Computed values

We ran GFN1-xTB (tight binding) on Si7C in P-43m and found that its volume is 18.9 Å3/atom.
When In2 O5 Zn2 in P6_3/mmc, No. 194 (biaxial ε∥ = +3%, (0001) plane) is calculated with DFT (PBEsol), the volume is 13.4 Å3/atom.